DFT results

When a sheet of 3R-molybdenum ditelluride (layer number N = 1) is calculated with rev-vdW-DF2, the heat of formation is -0.2 eV/atom. When rhombohedral Pt3NiAs8 (space group R-3) is calculated with PBEsol, the heat of formation is -0.5 eV/atom. We ran MACE-MPA-0 (machine-learned potential) on orthorhombic ordered FeGe0.5Si0.5 (space group Pmn2_1) and found that its heat of formation is -0.2 eV/atom. When monoclinic WMn3Co4P4 (space group Pm) is calculated with MACE-MPA-0 (machine-learned potential), the heat of formation is -0.6 eV/atom. When orthorhombic ordered PtGe0.5Si0.5 (space group Pmn2_1) is calculated with LDA (remark: doubtful: it includes the strain energy of another functional's geometry), the heat of formation is -0.6 eV/atom. When rhombohedral Au3Rb3Sb2 (space group R-3m) is calculated with PET-MAD-S 1.6 (machine-learned potential), the heat of formation is -0.5 eV/atom. When a sheet of hexagonal ordered GaTe0.5Se0.5 (space group P6_3mc) (layer number N = 1) is calculated with LDA (remark: doubtful: it includes the strain energy of another functional's geometry), the heat of formation is -0.4 eV/atom. When monoclinic ordered Si2.5Ge0.5C2 (space group Cm) is calculated with PET-OMAD-S (machine-learned potential), the heat of formation is 0.0 eV/atom. When SnSi3 (space group Pmma) is calculated with r2SCAN (remark: doubtful: it includes the strain energy of another functional's geometry), the heat of formation is 0.1 eV/atom. When orthorhombic Hf2LaNaO6 (space group Imm2) is calculated with PBEsol, the heat of formation is -3.3 eV/atom. When cubic Cu3S4 (space group Fd-3m) is calculated with LDA (remark: doubtful: it includes the strain energy of another functional's geometry), the heat of formation is -0.2 eV/atom. When Si5Ge3 (space group P-43m) is calculated with revPBE, the heat of formation is 0.0 eV/atom. When trigonal MoHfC (space group P3m1) is calculated with PET-OMat-S (machine-learned potential), the heat of formation is -0.5 eV/atom. We ran LDA on orthorhombic B3N2P (space group Imm2) and found that its heat of formation is -0.8 eV/atom. When orthorhombic ordered W0.75Mo0.25Si2 (space group Cmmm) is calculated with vdW-DF-cx (remark: doubtful: it includes the strain energy of another functional's geometry), the heat of formation is -0.4 eV/atom. We ran SCAN on rhombohedral GeBiSbTe4 (space group R3m) (remark: doubtful: it includes the strain energy of another functional's geometry) and found that its heat of formation is -0.1 eV/atom.